DFT results

1. Ca2ZnSb2 (P2_1/c, monoclinic): HSE06 computed min. direct gap 0.83 eV, computed band gap with SOC 0.61 eV, computed E_g^dir (with SOC) 0.61 eV
2. Y3Ni4Zn7 (C2/m, monoclinic): r2SCAN density of states at the Fermi energy 0.50 per eV per atom
3. PrGa3(BO3)4 (R32, rhombohedral): HSE06 (remark: 4f levels left out) computed min. direct gap 6.77 eV
4. La2Pd3Al9 (C2/c, monoclinic): r2SCAN volume 18.0 Å³/atom